compound; method; reciprocal of the direction-averaged inverse hole effective mass [m₀]
zinc-blende AlAs; PBEsol+D3; 0.227